Simulation summary

When Pb2ZrTiO6 [Pm] is calculated with B3LYP, the computed largest spacing between adjacent energy levels near the Fermi level is 3.989 eV and the computed electronic gap between occupied and empty levels is 3.989 eV.

When a substitutional Sb impurity at the P site (Sb_P) in palladium thiophosphate [P-3m1] (1 out of 4) is calculated with PBE0, the computed largest spacing between adjacent energy levels near the Fermi level is 2.715 eV and the computed electronic gap between occupied and empty levels is 2.715 eV. In the lab, undoped Pd3P2S8 (P-3m1) shows an optical gap of 2.2 eV (approximate value).